r²SCAN molecular dynamics predicts that one impact of a neutral 50 eV Ar atom on bare (0001) surface of β-Si3N4 in a reconstructed form (impinging along the normal, 0.1 Å off the middle of the widest gap between top atoms, lateral distances 0.24 Å to N sitting 1.7 Å below the top and 1.54 Å to Si sitting 1.9 Å below the top, 0 K slab, depths referenced to the host's top atom (positive below, negative above)) (remark: one trajectory, not a mean) has a distance from the impinging particle to its closest neighbor after 0.8 fs of simulation time of 3.39 Å, a distance from the impinging particle to its closest neighbor after 5 fs of simulation time of 2.74 Å, a distance from the impinging particle to its closest neighbor after 9.2 fs of simulation time of 2.11 Å, a distance from the impinging particle to its closest neighbor after 13.7 fs of simulation time of 1.59 Å, a distance from the impinging particle to its closest neighbor after 19.3 fs of simulation time of 1.48 Å and a distance from the impinging particle to its closest neighbor after 27.8 fs of simulation time of 1.81 Å.
r2SCAN meta-GGA predicts that an O atom (bonded to 2 Ga and 1 Zn; 3.23 Å from the defect) at an O vacancy holding one H (charge +1; as H on metal; the missing O was bonded to 3 Ga; nearest metals Ga at 1.9 Å, Ga at 2.4 Å, Ga at 2.8 Å, Zn at 2.9 Å and Zn at 3.4 Å) in amorphous Ga-Zn oxide (Ga:Zn = 1:1) (remark: not checked against measurements; a learned potential made the glass; without the cell's charged background, about 0.2 eV higher per unit of positive charge; with the core hole its sign may differ) has an O 1s binding energy shift without final-state effects, relative to the O average in the defect-free film of -0.59 eV and an initial-state oxygen 1s core-electron binding energy minus that of the same atom without the defect of -0.06 eV.
HSE06 hybrid DFT gives a complex of a barium atom occupying a hafnium lattice site and a zirconium atom occupying a hafnium lattice site in monoclinic hafnium oxide (P21/c, monoclinic) (charge -1, spin 1/2, about C1 symmetry, nucleus: Zr with 7 O at 1.93 to 2.28 Å, part of the defect, 4.68 Å from the atom with the most spin) (remark: this charge is never the stable one) a ⁹¹Zr quadrupole coupling constant CQ of 40.4 MHz, an EFG asymmetry (Vxx − Vyy)/Vzz of 0.52 and a Voronoi atomic spin population ρ of 0.000 electrons.
DD-PBE0 on HSE06 geometries predicts that S on O's site in MgO (Fm-3m) (charge +1, spin 1/2, about D2h symmetry, nucleus: Mg with 5 O at 1.94 to 2.14 Å and 1 S at 2.32 Å, 2.32 Å from the atom with the most spin, mean of 4 alike) (remark: the isotropic part lacks core polarization) has an isotropic part of the ²⁵Mg hyperfine tensor of 2.02 MHz and a ²⁵Mg axial hyperfine parameter b (A∥ = a + 2b) of -0.65 MHz.
r²SCAN with HSE06 band edges predicts that a rhodium atom occupying a gallium lattice site in luzonite Ga0.75Al0.25As (alloy with ordered site occupancies) has a ZPL for capture of a valence-band hole (initial charge state -1) of 0.85 eV.
PBE0-D3(BJ)//ωB97X-D3(BJ) gives the reactant complex of the gas-phase oxidative addition RhCp + PH3 → RhH(PH2)Cp (S = 1) (remark: not checked against measurements) a H_rel (298 K, separated reactants as zero) of -160.8 kJ mol⁻¹.
DFT (PBEsol) gives a random distribution of Cr on the Ti sublattice of titanium disilicide (Fddd, orthorhombic) (2.9 defects per 100 lattice sites, i.e. 9% of the Ti sublattice) a typical dNN(Cr–Cr) of 4.41 Å, a typical nearest-neighbor distance from Cr to Ti of 3.16 Å, a typical nearest-neighbor distance from Cr to Si of 2.47 Å, a typical dNN(Ti–Ti) of 3.15 Å, a typical nearest-neighbor distance from Ti to Si of 2.52 Å and a typical dNN(Si–Si) of 2.50 Å.
DD-PBE0 on HSE06 geometries gives a hafnium atom occupying a germanium lattice site in alpha-quartz germanium dioxide (P3121, trigonal) (charge +1, spin 1/2, about C1 symmetry, nucleus: Ge with 4 O at 1.71 to 1.85 Å, 1.85 Å from the atom with the most spin) an e²qQ/h of ⁷³Ge of -67.7 MHz and a Voronoi atomic spin population ρ of -0.009 electrons.
r²SCAN on HSE06 geometries predicts that a complex of a gallium atom occupying a zirconium lattice site and a missing oxygen atom in monoclinic zirconia (P21/c, monoclinic) (charge +2, spin 1/2, on the O site with 3 Zr at a mean 2.09 Å, about C1 symmetry, nucleus: Zr with 7 O at 2.04 to 2.28 Å, 4.7 Å from the atom with the most spin) (remark: the isotropic part is numerically unsure by about 3 MHz; the isotropic part lacks core polarization; in a test radical the isotropic part was over 25% off the all-electron value) has an a_iso(⁹¹Zr) of -3.50 MHz.
rev-vdW-DF2 predicts that CHNH adsorbed on Al/Cu-terminated η2-CuAl(001) (axes b < c < a) (remark: this method missed its lab check) has a reaction energy to form it from the gases CH4, NH3 and H2 of 0.91 eV.
r²SCAN on r²SCAN+rVV10 geometries gives 2H-WSe2:V (P63/mmc, [V] = 6.7×10²⁰ cm⁻³, 4.17% of W sites) (layered crystal in bulk form, ordered neutral dopants, lattice vectors from the r2SCAN+rVV10-relaxed undoped crystal) (remark: not checked against measurements) a spin-orbit-induced change in the band-filling energy Ev − EF of the undoped host at equivalent rigid-band hole doping of -0.056 eV.
DD-PBE0 on HSE06 geometries predicts that a complex of an aluminum atom occupying a tin lattice site and an aluminum atom occupying a tin lattice site in cassiterite (tin dioxide) (charge -1, spin 1/2, about Cs symmetry, nucleus: O with 1 Al at 1.97 Å and 2 Sn at 2.07 to 2.08 Å, 2.79 Å from the atom with the most spin, mean of 2 alike) has an isotropic hyperfine parameter a for ¹⁷O of -4.11 MHz, a ¹⁷O dipolar hyperfine coupling T (A∥ = a_iso + 2T) of -4.16 MHz, a quadrupolar coupling constant χ of oxygen-17 of 6.23 MHz and a Voronoi atomic spin population ρ of 0.022 electrons.
PBEsol on HSE06 geometries predicts that Mn on Zn's site in wurtzite ZnO (P63mc) (charge 0, spin 5/2, about C3v symmetry, nucleus: Mn with 4 O at 2.03 to 2.04 Å, part of the defect and with the most spin) (remark: not checked against measurements) has a manganese-55 quadrupolar coupling constant of 3.81 MHz.
harmonic transition-state theory on r²SCAN+rVV10//rev-vdW-DF2 gives the reaction IrF6* → IrF5* + F* on Si-terminated IrSi(011) (axes b < a < c) precovered with 7.6 CH3 per nm² (slab area 1.57 × 10⁻¹⁴ cm² per cell) (remark: the same calculation in rev-vdW-DF2 missed its lab check on clean surfaces' barriers; the layer rearranges into a higher form than its reference, and a lower one may exist; any barrier to entering the layer is left out; may be too fast, as any rise to the separated fragments isn't counted) a common logarithm of the reaction probability per surface collision from the gas phase at 300 °C, layer blocking not included of 0.0.
LAK on r²SCAN geometries gives a Zn atom (bonded to 3 O; 3.95 Å from the defect) at an O vacancy with one H 2.2 Å away (charge -1; as H on metal; the missing O was bonded to 1 Ga and 2 Zn; the metals nearest to the vacant site are In at 1.6 Å, In at 1.8 Å, Ga at 2.5 Å, Zn at 2.6 Å and Zn at 3.2 Å) in amorphous indium gallium zinc oxide with an atomic ratio of In:Ga:Zn = 2:1:3 (remark: such values missed their lab check; a learned potential made the glass; the structure isn't a minimum in HSE06; metals trap two of the electrons, and in HSE06 such forms are almost never as stable as charge +1; includes a lasting rearrangement of the glass) a nuclear quadrupole coupling constant C_Q of ⁶⁷Zn of 51.7 MHz.
ωB97M-V//ωB97X-D3(BJ) predicts that the reactant complex of the gas-phase protolysis SiH2I2 + HN(CH3)2 → SiHI2N(CH3)2 + H2 (singlet) (remark: not checked against measurements) has a H_rel (298 K, separated reactants as zero) of -35.8 kJ mol⁻¹.
r2SCAN meta-GGA gives an O atom (bonded to 3 In and 1 Zn; 3.82 Å from the defect) at an O vacancy (charge 0; the missing O was bonded to 3 In and 1 Zn; nearest metals In at 1.7 Å, Zn at 1.8 Å, In at 2.1 Å, In at 2.6 Å and Zn at 3.5 Å) in amorphous indium gallium zinc oxide with an atomic ratio of In:Ga:Zn = 2:1:2 (remark: such values missed their lab check; a learned potential made the glass) a NQCC C_Q for ¹⁷O of 2.11 MHz and an electric-field-gradient (EFG) asymmetry η of 0.59.
PBEsol on r²SCAN geometries predicts that Rh_i diffusion in molybdenum disilicide (I4/mmm, tetragonal) (remark: not checked against measurements; may not be converged with the cell's size) has a transition-state solution energy of Rh, highest saddle, vs. elemental bulk Rh of 6.86 eV.
PBEsol on rescaled r²SCAN geometries gives N bound to the P vacancy in molybdenum phosphide (P-6m2, hexagonal) (N coordinated by 6 Mo, vacancy formation energy included, N from NH3 releasing H2, removed P referenced to elemental P) (remark: not checked against measurements) a solution energy without ZPE correction of 3.29 eV and an energy of dissolution (r2SCAN ZPVE included) of 2.84 eV.
r²SCAN+rVV10 gives bare Nb(110) following fluorine adsorption, 6.5 × 10¹⁴ cm⁻² F added (periodic surface cell, 0.92 nm² in area) a ⟨q_Bader⟩, added F, CN_Nb = 3 of -0.78 e and a mean bonded F-Nb interatomic distance, added F attached to 3 Nb of 2.236 Å.
RPBE//rev-vdW-DF2 predicts that Al(N(CH3)2) adsorbed on Al/Rh-terminated RhAl(110) precovered with 15.8 Al per nm² (slab area 1.01 × 10⁻¹⁴ cm² per cell) (remark: the same calculation in rev-vdW-DF2 missed its lab check on clean surfaces; the surface itself rearranges) has an energy of formation from Al(s), CH4(g), NH3(g) and H2(g) of 1.99 eV and an adsorption energy difference from the bare surface (positive if weaker) of 1.23 eV.
r²SCAN+rVV10 gives single Ca atom on suspended single-layer 1T-HfS2 with one V_S in the top face (where the adatom comes to rest after approaching the upper face) (remark: the spin state depends on the k-mesh) a μ_Ca (Hirshfeld) of 0.03 Bohr magnetons and a total magnetisation of 2 Bohr magnetons.
dielectric-dependent range-separated hybrid r²SCAN gives Lu on W's site in free-standing monolayer 2H-WSe2 (remark: such values missed their lab check) an ε(−/2−) − Ev of 2.05 eV, an Ec − ε(−/2−) of 0.52 eV and a (-1/-2) transition level referenced to vacuum of -3.71 eV.
r²SCAN+rVV10 predicts that the reaction As-Se + HF → As-F + H-Se of one molecule with one As-Se bond in As2Se3 in non-crystalline form (at one 2.43 Å As–Se bond picked for a low product, with the attacked As bonded to 3 Se, and the leaving Se to 2 As at 88° to the bond, with the molecule next to it before reaction) (remark: a learned potential made the glass) has an atoms-in-molecules (AIM) charge on the As undergoing attack of 0.58 e, a QTAIM charge of the leaving Se atom of -0.37 e, a QTAIM charge of the molecule's F atom of -0.82 e and a Bader charge q(H) of the transferred atom of 0.72 e.
r²SCAN-D4/SMD//B3LYP-D4 predicts that the aqueous oxidation of the Ge-Si bond of Ge(SiH3)(OH)2-SiH3 (a cluster model of SiGe) by HO2⁻ (no further explicit waters, etchant at 1 mol/L, an alternative to the lowest path found, multistep oxidation) (remark: this method missed its lab check; with so few waters the barrier may be far off; ωB97M-V's barriers for Ge and SiGe are far above those from measured etch rates) has a Gibbs free energy of activation ΔG‡ at 25 °C for the greatest climb from the reactants or any previously reached minimum of 9.9 kJ mol⁻¹.
RPBE ΔSCF on r²SCAN+rVV10 geometries gives a Cl atom (in BCl2; bonded to B, and to 2 W of the surface) of the adsorbed product of the step BCl3 → BCl2* + Cl* on clean W(110) (adsorbed at an areal density of 0.88/nm²) (remark: its lab check passed, but had no case like this; the product may have lower forms) an EB(Cl 2p3/2) (EF = 0, calibrated to one experimental line) of 199.97 eV.
G0W0@ωB97X-D3(BJ)//ωB97X-D3(BJ) predicts that gaseous Zn(OH)(dmap) (name: (1-dimethylamino-2-propoxo)(hydroxo)zinc) (remark: not checked against measurements) has an electron binding energy of occupied level 8, numbered downward from the highest with degenerate levels taken together of 13.5 eV, an electron binding energy of occupied level 9, numbered downward from the highest with degenerate levels taken together of 13.9 eV, an electron binding energy of occupied level 10, numbered downward from the highest with degenerate levels taken together of 14.1 eV, an electron binding energy of occupied level 11, numbered downward from the highest with degenerate levels taken together of 14.4 eV, an electron binding energy of occupied level 12, numbered downward from the highest with degenerate levels taken together of 14.7 eV and an electron binding energy of occupied level 13, numbered downward from the highest with degenerate levels taken together of 14.8 eV.
ωB97M-V//ωB97X-D3(BJ) gives the gas-phase oxidative addition Ir(hfac)(CO)2 + HI → IrH(hfac)I(CO)2 (hfac: hexafluoroacetylacetonate) (remark: this method missed its lab check on activation energies) a singlet TS enthalpy relative to isolated reactants (T = 298 K) of 31.1 kJ mol⁻¹.
RPBE on rescaled r²SCAN geometries gives S bound to the Ta vacancy in tantalum disilicide (P6222, hexagonal) (S coordination: 5 Si + 1 Ta, vacancy E_f included, S ref.: H2S with H2 evolved, Ta ref.: pure element) (remark: not checked against measurements) a solution energy without ZPE correction of 4.74 eV and an energy of dissolution (r2SCAN ZPVE included) of 4.66 eV.
r²SCAN with semicore states gives an O atom (bonded to 3 Ga at 1.87 to 1.95 Å) (the lower in coupling of 2 such) in amorphous ternary oxide containing gallium and zinc in a mole ratio of 5 to 1 (quenched structure 3, no defects) (remark: such values missed their lab check; a learned potential made the glass; the sign means little, as η is near 1) a NQCC C_Q for ¹⁷O of 4.66 MHz.
DFT-LDA gives Al/F co-doped SrZrO3 perovskite (1 Al replacing Zr and 1 F replacing O per 8 f.u.) (most stable configuration found, fully relaxed, P1 symmetry, pseudocubic a ≤ b ≤ c, clamped single-domain values at 0 K) (remark: not checked against measurements; the cell is polar, so this may be a frozen ferroelectric's response) a large-signal εr (E ∥ c, ±1 MV/cm) of 35.1, a dielectric polarization induced by a c-axis bias of 1 MV/cm of the stiffer polarity of 3.02 μC cm⁻², a Wst at 1 MV/cm (along c, stiffer sense) of 1.49 J/cm³, a field-induced polarization at 1 MV/cm along c (softer field polarity) of 3.02 μC cm⁻² and a stored energy density at 1 MV/cm along c (softer field polarity) of 1.51 J/cm³.
RPBE at r²SCAN's lattice predicts that a complex of a boron atom occupying a gallium lattice site and an oxygen atom occupying an arsenic lattice site in gallium arsenide (charge state -1, Cs symmetry) has an O–B bond length at the defect (64-site supercell, single k-point) of 1.332 Å.